Calculated properties

crystal  symmetry  functional  ρλ product along the least favorable axis [×10⁻¹⁶ Ω m²]
monoclinic Y2Pd2Sn  C2/c  r²SCAN  49.0